Ge(100)-(2×1), with one OH and one H on each dimer, and every OH on the same side of the row, gain peak (mostly the umbrella of CH3 bonded to C) in the infrared difference spectrum (after less before, reacting groups only, field normal to the surface, 20 cm-1 line width) of the step O-H* + Hf(NEtMe)4 → O-Hf(NEtMe)3* + HNEtMe, 1.3 nm² cell by r2SCAN+rVV10 (remark: not checked against measurements; the product may have lower forms) → integrated absorption intensity A gained per cell, as for one IR line of equal height 5.2 km/mol
α-cristobalite SiO2(101) surface with 4.9 single silanol groups per nm², gain peak (mostly the antisymmetric O-C stretch of CH bonded to two O) in the infrared difference spectrum (after less before, reacting groups only, field normal to the surface, 20 cm-1 line width) of the step O-Ru(C5H5)* + HCOOH → O-Ru(O2CH)* + CpH (earlier: RuCp2 binds at O-H and loses Cp as CpH), slab model with a cell area of 1.6 nm² by r2SCAN+rVV10 (remark: not checked against measurements; the product may have lower forms) → integrated absorption intensity A gained per cell, as for one IR line of equal height 1.5 km/mol